Computed values

Compound, Symmetry, Case, Method, Remark, Total effective activation energy (vacancy formation plus migration) for diffusion perpendicular to the c axis by Re vacancies at 300 °C [eV]
tetragonal AlRe2, I4/mmm, 0.2 at% Al above stoichiometry, RPBE + dilute-defect thermodynamics, "the same calculation in r2SCAN missed its lab check on diffusion in compounds; the path's top is no true saddle, so the barrier is a little low", 3.90